With r2SCAN, we obtain for NiAs-type nickel bismuthide an electronic DOS in a window of about ±0.4 eV centered on the Fermi energy of 0.623 states/eV per atom. Calculations on a (010)-oriented surface of FeCo2Pt3 (No. 12) (5.7 Å thick film) with WC yield a work function φ of 4.90 eV. Calculations on Ti2WMoSi4 (No. 25) (ε_biaxial = +1.5%, strain plane (001) in the ordered-cell basis) with r2SCAN yield an electronic DOS in a window of about ±0.4 eV centered on the Fermi energy of 0.404 states/eV per atom. Calculations on a neutral vacancy on the aluminum sublattice in Sc2InAlN4 (No. 166) (cell size N_atoms = 32) with PBEsol (remark: doubtful: the moment doesn't fit the electron count, so bands are partly filled on this k-mesh) yield a total magnetic moment per cell of 1.335 Bohr magnetons and a max. atomic spin moment ms of 0.116 Bohr magnetons. Calculations on ordered GaAs0.75Sb0.25 (No. 25) with r2SCAN yield a directionally averaged hole effective mass (harmonic mean) of 0.086 m0. Calculations on a sulfur dopant on an arsenic site (site 2 of 2) in ordered GaP0.5As0.5 (No. 160) (1 of 8 replaced) with PBE (remark: doubtful: it includes the strain energy of another functional's geometry) yield a substitutional energy of 0.17 eV. Calculations on FeCoPt2 (Pmmm) with PBE (remark: doubtful: the run may have ended in a false, metastable or unconverged electronic or spin state) yield an enthalpy of formation of 0.05 eV/atom. Calculations on a neutral vacancy on the molybdenum sublattice in ordered W0.5Mo0.5Se2 (No. 187) (relative to the pure elements, supercell of 24 atoms) with LDA (remark: doubtful: it includes the strain energy of another functional's geometry) yield an E_form of 5.31 eV. Calculations on TiNiGe (No. 62) with PW91 (remark: doubtful: it includes the strain energy of another functional's geometry) yield an enthalpy of formation of -0.66 eV/atom. Calculations on a neutral vacancy on the tin sublattice in ordered Sn0.375Ge0.625 (No. 215) (Ge-rich case, periodic cell with 32 atoms) with PBEsol yield an E_form of 2.40 eV. Calculations on an arsenic dopant on a sulfur site (next to 4 Y) in KY2CuS4 (No. 63) (1 of 16 replaced) with PBEsol yield a substitutional energy of 2.82 eV. Calculations on As substituting for Se in ZrTiS2Se2 (P-3m1) (1 in 8) with LDA yield an electronic DOS in a window of about ±0.4 eV centered on the Fermi energy of 0.368 states/eV per atom. Calculations on a neutral Te vacancy (6-fold site) in a sheet of Sc2SeTe2 (35-atom cell, from the pure elements) with PET-OMat-S (machine-learned potential) yield an E_form of 3.23 eV. With PBE, we obtain for AlCu (P4/mmm) (remark: doubtful: the cell and its end members may not have kept one structure) a mixing enthalpy (reference states: Cu and Al, both in space group Fm-3m) of -152.4 meV atom⁻¹. Calculations on a (110)-oriented surface of fergusonite yttrium niobate (No. 15) (9.5 Å thick film) with PBE yield an ionization potential (IP) of 5.29 eV. With PBE+D3(BJ), we obtain for Mg3AlBS6 (Pmn21) (remark: doubtful) a directionally averaged hole effective mass (harmonic mean) of 1.233 m0.